DFT results

Crystal	Space group	Theory	Result
Tb5Si3B	P63/mcm, #193	r2SCAN	mean Bader charge (Tb) 1.45 e; mean Bader charge (Si) -1.88 e; mean Bader charge (B) -1.61 e
KCdScCl6	P-31c, #163	r2SCAN+rVV10	mean Bader charge (K) 0.88 e; mean Bader charge (Cd) 1.24 e; mean Bader charge (Sc) 2.03 e; mean Bader charge (Cl) -0.69 e
Y6CSe2S3	C2/m, #12	r2SCAN	mean Bader charge (Y) 1.74 e; mean Bader charge (C) -2.45 e; mean Bader charge (Se) -1.54 e; mean Bader charge (S) -1.64 e
Cu2Sn3	R-3c, #167	r2SCAN	mean Bader charge (Cu) -0.36 e; mean Bader charge (Sn) 0.24 e
Ca2MnNi4Ge3	P-4m2, #115	r2SCAN	mean Bader charge (Ca) 1.39 e; mean Bader charge (Mn) 0.51 e; mean Bader charge (Ni) -0.51 e; mean Bader charge (Ge) -0.42 e
body-centered cubic As	-	r2SCAN	mean Bader charge (As) 0.00 e
YbRhIn	Pnma, #62	r2SCAN	mean Bader charge (Yb) 1.36 e; mean Bader charge (Rh) -1.41 e; mean Bader charge (In) 0.05 e
Ba4SbOTe	Cmcm, #63	r2SCAN+rVV10	mean Bader charge (Ba) 1.25 e; mean Bader charge (Sb) -1.98 e; mean Bader charge (O) -1.48 e; mean Bader charge (Te) -1.54 e
BaSn3I8	R-3m	r2SCAN+rVV10	mean Bader charge (Ba) 1.48 e; mean Bader charge (Sn) 0.97 e; mean Bader charge (I) -0.55 e
KMgInP2	C2/m, #12	r2SCAN+rVV10	mean Bader charge (K) 0.81 e; mean Bader charge (Mg) 1.62 e; mean Bader charge (In) 0.82 e; mean Bader charge (P) -1.62 e
C22H28I2N4Ni	P-1	r2SCAN+rVV10	mean Bader charge (N) -1.35 e; mean Bader charge (H) 0.04 e; mean Bader charge (Ni) 0.52 e; mean Bader charge (C) 0.21 e; mean Bader charge (I) -0.40 e
ZrCu8In3	R3m	r2SCAN	mean Bader charge (Zr) 1.55 e; mean Bader charge (Cu) -0.29 e; mean Bader charge (In) 0.25 e